Computed values

transition-state theory on rev-vdW-DF2//r²SCAN+rVV10 predicts that the reaction [C11H19O2]* + Ru(EtCp)2 → EtCp* + [C11H19O2]Ru(EtCp) (Ru(EtCp)2 = bis(ethylcyclopentadienyl)ruthenium) at a full inhibitor layer of 2,2,6,6-tetramethyl-3,5-heptanedione (enol) (bound by Hthd + OH* → C11H19O2* + H2O; 1.4 per nm²) on amorphous SiO2 surface with an OH density of 4.1 nm⁻² (1.45 nm² slab cell, gas phase at 10 Pa) (remark: not checked against measurements; a structure isn't fully relaxed; from a constrained structure, not a true saddle; one patch of a glass that a learned potential made; the reference layer relaxed to a lower form; the slab has a lower form; with estimated vibrations) has a log10 k_fwd (k_fwd in s⁻¹, adsorbed reactant) at 250 °C of -66.9.
r²SCAN+rVV10 on rescaled r²SCAN geometries gives the V_Ti^0 defect in AlTiN2 (I41/amd) (reconstructed defect, one aluminum atom vacating its site to become an antisite on the titanium sublattice, elemental reference state for the missing Ti) (remark: not checked against measurements) a defect formation enthalpy ΔHf of 2.4 eV.
scalar-relativistic MP2 gives an isolated neutral Cr–Rh atom pair (lowest-energy electronic solution found, vs. two non-interacting atoms) (remark: not checked against measurements; less sure, as one determinant describes the pair poorly) an E_int at R = 1.6 Å of 1.363 eV, an E_int at R = 1.8 Å of -0.472 eV and an E_int at R = 2 Å of -0.529 eV.
transition-state theory on ωB97M-V//r²SCAN+rVV10 gives aniline adsorbed on a-Si3N4 surface bearing 4.3 NH2 groups and 4.3 NH groups per nm² (1.16 nm² slab cell, gas phase at 10 Pa) (remark: not checked against measurements; one patch of a glass that a learned potential made; the reference surface relaxed to a lower form; the slab has a lower form) a log10 of the equilibrium fractional coverage by the intact molecule at 250 °C, ignoring reactions of -5.1.